Computed values

compound & space group & functional & remark & largest imaginary phonon frequency [cm⁻¹] \\
\hline
BaSc(PO4)2 & P-3m1 & DFT (r2SCAN) & has imaginary modes & -31 \\